| Compound | Symmetry | Case | Functional | Remark | Highest zone-center phonon frequency [cm⁻¹] |
|---|---|---|---|---|---|
| rhombohedral SrAg2PbCl6 | R-3 | under an applied pressure of 1.5 GPa | DFT-PBEsol | without LO-TO splitting | 239 |
| Rb2Pd3Se4 | Fmmm | on the lattice of Cs2Pd3Se4 | SevenNet-l3i5 (machine-learned potential) | without LO-TO splitting | 207 |
| TaPd2 | I4/mmm | - | DFT (LDA) | without LO-TO splitting | 222 |
| hexagonal TaNbC2 | P-6 | - | DFT-PBEsol | without LO-TO splitting | 785 |
| rhombohedral RbLi2SbBr6 | R-3 | +0.8% equibiaxial strain in (0001) | DFT-r2SCAN | without LO-TO splitting | 256 |
| tetragonal CCl4 | I-42m | - | vdW-DF-cx | without LO-TO splitting | 691 |
| cubic MnWV4 | F-43m | - | DFT-PBEsol | without LO-TO splitting | 449 |
| tetragonal Al4SnSiS2 | I-4 | - | DFT (LDA) | without LO-TO splitting | 431 |
| MgZn5S4Se2 | P3m1 | - | DFT-r2SCAN | without LO-TO splitting | 393 |
| trigonal NbGaN2 | P3m1 | - | PET-MAD-S 1.6 (machine-learned potential) | without LO-TO splitting | 722 |
| rhombohedral CsGaS2 | R-3m | constrained to the CsScS2 lattice | DFT-PBEsol | without LO-TO splitting | 278 |
| rhombohedral NaGeCl3 | R3c | under biaxial strain of +2.25% in the (0001) plane, other dimensions fixed | r2SCAN+D3(BJ)-ATM | without LO-TO splitting | 306 |
| monoclinic ScBiS2 | C2/c | - | MACE-MPA-0 (machine-learned potential) | without LO-TO splitting | 323 |
| trigonal RbNaHgF6 | P312 | constrained to the CsNaHgF6 lattice | DFT-r2SCAN | without LO-TO splitting | 444 |
| trigonal Al2BP3 | P3m1 | under an applied pressure of 3 GPa | DFT-PBEsol | without LO-TO splitting | 718 |
| tetragonal In2Ga2AsSb3 | P-4m2 | - | HSEsol | without LO-TO splitting | 228 |